Computed values

We ran PBE-D3(BJ) on AlAsO₄ of zeolite framework type ATO at a temperature of 300 K and a pressure of 2.5 bar and found that its framework energy relative to the quartz phase is 10.9 kJ/mol per T.